Simulation summary

Crystal	Space group	System	Functional	Remark	Result
ZrNiAl-type LaPdSn	-	r2SCAN structure	LAK	-	a-axis ρ₀λ figure of merit in the constant-mean-free-path approximation 79.1 ×10⁻¹⁶ Ω m²; resistivity–mean free path product for transport along c, constant-λ approximation 26.0 ×10⁻¹⁶ Ω m²; ρ·λ (constant-MFP model, with ρ taken as 3/Tr σ) 47.1 ×10⁻¹⁶ Ω m²
Σ3 (771)_1/(113)_2 ATGB (rotation axis [1-10]) in diamond-cubic C	-	-	r²SCAN	a lower structure may exist; may depend on the cell's size	r_min(C–C) 1.43 angstrom
cleavage of the Hf–O bond by H₃PO₄ in water for the Hf(OH)₂F-OHf(OH)₃ cluster model of HfO₂	-	3 further explicit waters, etchant at 1 mol/L, a path on which the metal first binds the new group	ωB97M-V/C-PCM//B3LYP-D4	this method missed its lab check; in ωB97M-V/SMD it lies below a neighboring minimum, so is no barrier from that side; includes the metal's uptake of water; the metal may hold too few waters; forms with a further bridge, which can be much lower, were left out	TS2 free energy referenced to the free reactants (H-transfer step, T = 25 °C) -112.0 kJ/mol
diamond cubic silicon	Fd-3m	substitutional germanium next to the cobalt interstitial, charge +1, spin 1, about C2v symmetry, nucleus: Si with 4 Si at 2.36 to 2.39 Å and 1 Co at 2.75 Å, 2.75 Å from the atom with the most spin, mean of 4 alike	HSE	the isotropic part lacks core polarization	eigenvalue of A(²⁹Si) closest to zero -6.43 MHz; ²⁹Si hyperfine parameter A2 (principal values ordered by magnitude) -7.70 MHz; largest-magnitude principal component of A(²⁹Si) -9.21 MHz